DFT results

Hf5ZrZn4 (P4/mmm, tetragonal) | r2SCAN | Hf 5d partial density of states at the Fermi level per eV per Hf atom: 0.60 | Zr 4d partial density of states at the Fermi level per eV per Zr atom: 0.69 | Zn 3d partial density of states at the Fermi level per eV per Zn atom: 0.010
Au8Zn3Ga2 (Cmmm, orthorhombic) | r2SCAN | ρλ along the worst axis: 12.4 ×10⁻¹⁶ Ω m²
CsCl4 (P21/c, monoclinic) | r2SCAN+rVV10 | elastic stiffness constant C44: 3.8 GPa | elastic stiffness constant C55: 4.6 GPa | elastic stiffness constant C66: 11.3 GPa | elastic stiffness constant C15: -3.3 GPa | elastic stiffness constant C25: -1.7 GPa | elastic stiffness constant C35: 1.7 GPa
Pd5CuBi2 (Pmma, orthorhombic) | r2SCAN | density of states at the Fermi level with spin-orbit coupling: 0.52 per eV per atom
Ba3Te4O11 (P-1) | r2SCAN | bulk modulus divided by modulus of rigidity: 1.88 | longitudinal sound velocity: 3.24 km s⁻¹ | S-wave velocity VS: 1.81 km s⁻¹ | average sound speed v_avg: 2.01 km s⁻¹ | θD: 226 K | lower limit of lattice thermal conductivity: 0.54 W/mK
DyPdGa (Pnma, orthorhombic) | r2SCAN | ρλ along the worst axis: 24.5 ×10⁻¹⁶ Ω m²
Ba3Ca7 (C2/m) | r2SCAN | elastic stiffness constant C46: 2.2 GPa
n = 3 Ruddlesden-Popper Ca4Ti3O10 | r2SCAN | me* along b: 0.57 m₀ | electron mass parallel to the a-axis: 0.75 m₀ | electron effective mass along c: 24 m₀